{"compound": "Nb2WVS8", "space_group": "Pmm2", "method": "PBEsol+DMFT", "highest long-lived on-site d-electron moment in the paramagnetic (PM) phase [μB]": 0.376, "largest instantaneous d-electron local moment [μB]": 1.832}
{"compound": "HfGeSiN₄", "space_group": "No. 8", "method": "DFT (r2SCAN)", "a [Å]": 10.02, "cell length b [Å]": 5.952, "c-axis lattice parameter [Å]": 6.119}
{"compound": "MgSnP", "space_group": "P4/nmm", "system": "(100) surface, 17.5 Å film", "method": "DFT (LDA)", "average DOS within approximately ±0.2 eV of the Fermi level [states/eV per atom]": 0.238}
{"compound": "VCr₃", "space_group": "No. 63", "method": "PET-OMat-S (machine-learned potential)", "formation enthalpy [eV/atom]": -0.06}